First-principles data

* second transition state in the aqueous cleavage of the Si-C bond of SiF3-C≡CH (a cluster model of a low-k film, as made or after a plasma) by acid hydrolysis with H3O⁺, 3 further explicit waters, etchant at 1 mol/L, associative path; at this point: Si-C breaks and H transfer: ωB97M-V/SMD//B3LYP-D4 Si-C Wiberg bond order (bond to the leaving group) 0.41, intrinsic atomic orbital charge on the central Si 2.01 e, intrinsic atomic orbital charge on the leaving C -0.51 e